According to PBEsol, Rh-site Si at the [1-10] symmetric tilt Σ3 (111) grain boundary in CsCl-type RhAl (one solute atom per 0.61 nm²) (remark: not checked against measurements; the solute relaxes over 1 Å off that site) has a minimum segregation energy over all sites, relative to a substitutional site in bulk RhAl (negative if bound) of -2.19 eV.